Calculations on Ba5GaBr5 (C2/m) with r2SCAN+rVV10 yield a Bader partial charge averaged over Ba sites of 1.30 e, a Bader partial charge averaged over Ga sites of -2.19 e and a Bader partial charge averaged over Br sites of -0.87 e. With r2SCAN+rVV10, we obtain for Na3Sc2UTe6 (C2/m) a minimum Sc–Te interatomic distance of 2.96 Å, a minimum Na–Te interatomic distance of 3.10 Å and a minimum U–Te interatomic distance of 3.13 Å. Calculations on Pb2O3 (Cmcm) with r2SCAN+rVV10 yield an electron effective mass for density of states calculations of 0.52 mₑ, a NC (300 K) of 9.4e+18 cm^-3, an energy of the next conduction band above the lowest one of 1.37 eV, a hole effective mass of 1.8 mₑ, a hole density-of-states effective mass of 3.1 mₑ and a valence band effective density of states Nv at 300 K of 1.4e+20 cm^-3. Calculations on Ba2Pd6InGe (C2/m) with r2SCAN meta-GGA yield a Ba 5p electron count per atom (filled states) of 6.0, a centre of gravity of the occupied Ba 5p states with respect to the Fermi energy of -13.63 eV, a Pd 4d electron count per atom (filled states) of 9.5, a centre of gravity of the occupied Pd 4d states with respect to the Fermi energy of -2.81 eV, an In 5s electron count per atom (filled states) of 1.3 and a centre of gravity of the occupied In 5s states with respect to the Fermi energy of -6.07 eV. Calculations on ordered Hf0.5Ti0.5Mn2 (R3m) with r2SCAN meta-GGA yield a local magnetic moment on Hf of -0.37 Bohr magnetons and a local magnetic moment on Ti of -1.01 Bohr magnetons. With r2SCAN+U, we obtain for Pu6VO12 (P-1) an electric field gradient Vzz at V of -6.48 ×10²¹ V/m², an EFG asymmetry parameter η at the V site of 0.72, an abs(CQ) for V of 8.15 MHz and a highest nuclear quadrupole resonance frequency of vanadium of 1.65 MHz. With r2SCAN meta-GGA, we obtain for RbAcTe2O8 (C2/m) a Rb 4p electron count per atom (filled states) of 6.0, a Rb 4p-band center vs. VBM (occupied states) of -8.52 eV, an Ac 6d electron count per atom (filled states) of 1.0, an Ac 6d-band center vs. VBM (occupied states) of -2.69 eV, an Ac 5f electron count per atom (filled states) of 0.4 and an Ac 5f-band center vs. VBM (occupied states) of -2.00 eV. Calculations on CoIr7 (Fm-3m) with r2SCAN+SOC yield an orbital moment μL of Co for spins parallel to the a axis of 0.070 Bohr magnetons.